Y2CuO4 (I4/mmm, no. 139) by MACE-MPA-0 (machine-learned potential) → bulk elastic modulus 150 GPa
Cr2TiNbN4 (P2/m, no. 10), two-up, one-down spin sequence by GGA-PBEsol → total magnetic moment per atom 0.2 μB/atom